Computed values

La2NiCuC (space group P4/mmm) by LDA (remark: doubtful: it includes the strain energy of another functional's geometry) → enthalpy of formation -0.1 eV/atom
trigonal SnZrHfC (space group P-3m1) by r2SCAN → enthalpy of formation -0.9 eV/atom
orthorhombic Pd2WNb (space group Pmmm) by RPA@r²SCAN → enthalpy of formation -0.1 eV/atom
tetragonal SnPt2Sc (space group P4/mmm) by PBEsol → enthalpy of formation -0.9 eV/atom